First-principles data

1. gaseous CH2=CMeCOOMe, name: methyl methacrylate: ωB97X-D3(BJ) least positive Hirshfeld charge on one CH3 group 0.05 e, most positive Hirshfeld charge on one CH3 group 0.15 e, least positive Hirshfeld charge on one O atom -0.28 e, most positive Hirshfeld charge on one O atom -0.12 e, least positive Hirshfeld charge on one C atom that bears no H -0.03 e, most positive Hirshfeld charge on one C atom that bears no H 0.20 e
2. gaseous Hmmp, name: 1-methoxy-2-methyl-2-propanol: ωB97X-D3(BJ) least positive Hirshfeld charge on one CH3 group 0.00 e, most positive Hirshfeld charge on one CH3 group 0.11 e, Hirshfeld charge on the O atom that bears no H -0.17 e, Hirshfeld charge on the CH2 group 0.08 e, Hirshfeld charge on the C atom that bears no H 0.05 e, Hirshfeld charge on the OH group -0.09 e